DFT results

Compound	Case	Theory	Remark	Result
nitrogen vacancy near the Si3N4/GaN(1-100) interface	a-Si3N4 side, 3.5 Å from interface 2, site with 3 Si nearest neighbors	HSE06	one site in one model; the defect moves or rebonds away from this site	net spin magnetic moment in charge state -1 0.00 μ_B; minimum Si–Si distance across the vacancy (q = -1) 2.50 angstrom
Rh(acac)(cod) adsorbed on Rh(111) precovered with 7.6 O per nm²	1.57 nm² cell, acac: acetylacetonate, cod: 1,5-cyclooctadiene	rev-vdW-DF2	this method missed its lab check on clean surfaces; the layer rearranges into a higher form than its reference, and a lower one may exist; the layer has a lower arrangement that the search missed; the search may have missed a lower arrangement of the layer	E_ads (negative if bound) -1.67 eV; change in E_ads with respect to the pristine surface (positive = less strongly bound) 1.01 eV